First-principles data

transition-state theory on HSE06-D3(BJ)//r2SCAN+rVV10 gives the reaction O-GaEt2* + O3 → O-GaEt(OOOEt)* (oxidant's insertion; following O-H* + GaEt3 → O-GaEt2* + C2H6; the grafted Ga is bonded to one O and one OH of the surface) on OH-terminated α-cristobalite SiO2(101), 4.9 single SiOH/nm² (1.63 nm² surface cell) (remark: not checked against measurements; a barrierless path may exist; a higher saddle may lie on the way; one determinant describes ozone poorly; the saddle covers only a later part of the step) a log10 of the rate constant in s⁻¹ from the start of the path at 100 °C of 11.2, a log10 of the rate constant in s⁻¹ from the start of the path at 200 °C of 11.3, a log10 of the rate constant in s⁻¹ from the start of the path at 300 °C of 11.4 and a log10 of the rate constant in s⁻¹ from the start of the path at 400 °C of 11.5.
transition-state theory on ωB97M-V//r2SCAN+rVV10 gives the ligand transfer F* + TaCl5 → Cl* + TaFCl4, which hands Cl to a top Zn atom (originally bonded to 4 F and 1 O) on fluorinated (10-10) facet of wurtzite-phase ZnO carrying 11.9 F per square nanometre (1.34 nm² surface cell) (remark: r2SCAN+rVV10 missed its lab check on barriers; a higher saddle may lie on the way; a lower path may exist; the products lie above the transition state; the surface is metastable, as it has a lower form) a log10 k (k in s⁻¹) at 150 °C, starting from the adsorbed state of 9.4, a log10 k (k in s⁻¹) at 250 °C, starting from the adsorbed state of 10.1 and a log10 k (k in s⁻¹) at 350 °C, starting from the adsorbed state of 10.5.
transition-state theory on HSE06-D3(BJ)//r2SCAN+rVV10 with a ωB97M-V cluster correction gives the etch step (*N)2(*NH)Si(OH) + HF(g) + HF(g) → (*N)(*NH)SiF(OH) + *NH + HF(g) (HF breaking the Si-N back bond (to *N), with a second HF as the proton's relay) on β-Si3N4(0001) with OH and NH coverages of 6.0 and 6.0 nm⁻² (1.50 nm² surface cell) (remark: r2SCAN+rVV10 missed its lab check on barriers; a higher saddle may lie on the way; the saddle may be that of another motion; the surface is metastable, as it has a lower form) a log₁₀ of the surface reaction rate constant k (s⁻¹) from the adsorbed state at 25 °C of -10.3, a log₁₀ of the surface reaction rate constant k (s⁻¹) from the adsorbed state at 250 °C of -0.6 and a log₁₀ of the surface reaction rate constant k (s⁻¹) from the adsorbed state at 600 °C of 4.6.
transition-state theory on r2SCAN+rVV10 gives the reaction AlCl3(g) → AlCl2* + Cl* (dissociative adsorption; the two halves go to the two atoms of one dimer) at whichever two nearby dimer atoms give the lowest path (bare Ge and bare Ge) on 2×1 reconstruction of the clean Ge(001) surface (2.56 nm² surface cell) (remark: this method missed its lab check on barriers; the saddle may be that of another motion) a log10 k (s⁻¹) for barrier crossing from the adsorbed state, 300 °C of 7.9, a log10 k (s⁻¹) for barrier crossing from the adsorbed state, 400 °C of 8.7 and a log10 k (s⁻¹) for barrier crossing from the adsorbed state, 500 °C of 9.2.
transition-state theory on RPBE//r2SCAN+rVV10 gives the etch step (*Ge)GeCl3 → *GeCl + GeCl2(g) (GeCl2 leaving; once the site has reacted with 2 HCl) on Si0.5Ge0.5(100)-(2×1), with one Cl on each dimer atom (at the Ge that starts bonded to Cl at 2.15, Cl at 2.15, Cl at 2.16 and Ge at 2.49 Å, whose 2.15 Å bond breaks, whose 2.49 Å bond breaks, 1.22 nm² cell) (remark: r2SCAN+rVV10 missed its lab check on barriers; includes the strain of a crowded layer; one random arrangement of the alloy) a log10(k/s⁻¹) for barrier crossing at 25 °C of 1.7, a log10(k/s⁻¹) for barrier crossing at 250 °C of 6.7 and a log10(k/s⁻¹) for barrier crossing at 600 °C of 9.4.
transition-state theory on HSE06-D3(BJ)//r2SCAN+rVV10 gives the reaction Bi (second layer) + Si (top layer) → Bi (top layer) + Si (second layer) (direct exchange between the top two layers; the two bonded atoms swap places directly, with no adatom or vacancy to help) on clean Si(001)-2×1, strained by +1.5% in its plane (2.44 nm² cell) (remark: not checked against measurements; a bare dimer is flat rather than buckled in some state; its electronic state is in doubt; on this stretched face a flat dimer may be lower) a decadic logarithm of the kinetic constant in 1/s for an intermediate crossing the barrier at 400 °C of 6.1, a decadic logarithm of the kinetic constant in 1/s for an intermediate crossing the barrier at 600 °C of 7.7, a decadic logarithm of the kinetic constant in 1/s for an intermediate crossing the barrier at 800 °C of 8.7 and a decadic logarithm of the kinetic constant in 1/s for an intermediate crossing the barrier at 1000 °C of 9.4.
transition-state theory on RPBE//r2SCAN+rVV10 gives the reaction CH3* + H* → CH4(g) (recombinative desorption) at the two atoms of one dimer (Si-CH3 and Si-H) on 3C-SiC(001) (2×1), H-covered apart from the site (1.52 nm² surface cell) (remark: r2SCAN+rVV10 missed its lab check on barriers; a higher saddle may lie on the way; other bonds change too) a log10 of the rate constant in s⁻¹ at 1100 °C of 1.9, a log10 of the rate constant in s⁻¹ at 1350 °C of 3.8 and a log10 of the rate constant in s⁻¹ at 1600 °C of 5.2.
transition-state theory on RPBE//r2SCAN+rVV10 predicts that the reaction SiH2Cl* → SiH2* + Cl* (decomposition of an adsorbed fragment; the group's Cl moves to a surface Si atom that is three or more bonds from its site, and its Si atom bonds to a surface Si atom that is two bonds from its site) at the two atoms of one dimer (Si-SiH2Cl and Si-Cl) on otherwise clean Si(001)-2×1 with an in-plane strain of −3.0% (2.22 nm² surface cell) (remark: r2SCAN+rVV10 missed its lab check on barriers; a state with two lone dangling bonds may have a lower, spin-polarized form; the reference surface relaxed to a lower form) has a log10 of the rate constant in s⁻¹ at 400 °C of 7.2, a log10 of the rate constant in s⁻¹ at 600 °C of 8.2, a log10 of the rate constant in s⁻¹ at 800 °C of 8.8 and a log10 of the rate constant in s⁻¹ at 1000 °C of 9.3.